Simulation summary

Q: What does r2SCAN+rVV10 give for an N atom (in a molecule with no bond to the surface; bonded to 2 C and Sn) of intact adsorbed Sn(NMe2)4 on α-cristobalite SiO2(101) with 4.9 single silanols per nm² (coverage 0.61 per nm²)?
A: The bonded N–C distance is 1.45 Å, the bonded N–Sn distance is 2.03 Å and the Δz above the uppermost heavy atom of the adsorbate-free surface is 4.6 Å.

Q: What does DFT (PBEsol) give for interstitial O in a stack of monoclinic HfO2(001) between Ti3AlC(001) electrodes (2.1 Å from the electrode's outer plane at interface 2, 7.5×10¹³ per cm²) (remark: one site in one model)?
A: The Bader electrons gained by the electrode from the defect is -0.46 and the atoms-in-molecules (AIM) net charge on the oxygen atom is -1.31 e.

Task: estimate the LAK result for Ca₇Tl₃N₂ (Cmmm) (r2SCAN structure, axes c < a < b).
Answer: ballistic-limit conductance per cross-sectional area, current crossing the (111) plane 0.399 ×10¹⁵ S/m²

Q: What does DFT-LDA give for the P21/c monoclinic phase of HfO₂ with Ti dopants occupying 6.25% of cation sites (clamped to the polar phase's (001) plane at +2% biaxial strain, in its own lowest orientation, one quasi-random Hf30Ti2O64 cell) (remark: not checked against measurements)?
A: The orientationally averaged static dielectric constant, clamped cell is 18.4, the static permittivity normal to the film at fixed strain, with its long axis in the film's plane and its twofold axis in the film's plane is 21.5, the mean electronic dielectric constant is 5.10, the lowest principal static κ at fixed strain is 15.1, the intermediate principal static dielectric constant at constant strain is 18.5 and the maximum principal value of the clamped static dielectric tensor (constant strain) is 21.5.

Task: estimate the r2SCAN meta-GGA result for interstitial H in a-InGaZnO₄ cooled at a rate of 270 K ps⁻¹ (168-atom sample no. 8) (remark: a learned potential made the glass; the activation energy is too high, to judge by measurements).
Answer: migration energy for long-range transport measured from the global-minimum site, charge state +1 1.14 eV

Q: What does dielectric-dependent r2SCAN hybrid on r2SCAN geometries give for 90° Shockley partials in AlAs (aluminum arsenide) (F4̄3m) (Burgers vector 1/6⟨112⟩, line along ⟨110⟩, glide plane (111), core structure: glide set, with the single-period reconstruction, dipole array with cores 20 Å apart) (remark: the same calculation in r2SCAN missed its lab check; the cell has little or no gap, so it may not be converged; an electronic state is unsure)?
A: The E_core − E_core(lowest structure in r2SCAN), Al/As core average is 0.048 eV/Å.

Q: What does rev-vdW-DF2 give for AlI₄* on Al-terminated θ-CuAl₂(001) (remark: an adsorbate has partly split; some starts fell apart, so it may be short-lived)?
A: The d_min(Al_ads-Al_surf) is 2.54 Å, the shortest I–Al bond length between adsorbate and surface is 2.72 Å and the longest Al–I bond in the adsorbed species is 3.07 Å.

Task: estimate the LAK on r2SCAN geometries result for an In atom (bonded to 6 O; 3.96 Å from the defect) at interstitial H (charge +1; as a hydroxyl; nearest metals Zn at 2.2 Å, In at 2.6 Å, In at 2.7 Å, In at 2.8 Å and In at 2.9 Å) in amorphous In-Ga-Zn oxide (In:Ga:Zn = 10:1:1) (remark: such values missed their lab check, which had only other elements; a learned potential made the glass).
Answer: ¹¹⁵In C_Q 80 MHz